RbIn$_5$S$_8$ in C2/m, #12, Cl dopant on a S site (site 4 of 4), 1 of 16 replaced
functional: r²SCAN
energy of substitution: 0.1 eV

Zn$_6$Se$_4$TeS in C222, #21
functional: PBEsol
density: 5.289 g/cc
avg. NN distance r$_{NN}$: 2.413 angstrom
cell length a: 5.669 angstrom
cell length b: 16.98 angstrom
c lattice constant: 5.663 angstrom
average distance between Te and its 4 nearest neighbours: 2.583 angstrom